First-principles data

1. ordered Sn0.5Ge0.5C (Cm): DFT (LDA) ΔH_mix relative to SnC (P63mc) and GeC (P63mc) 26.86 meV per atom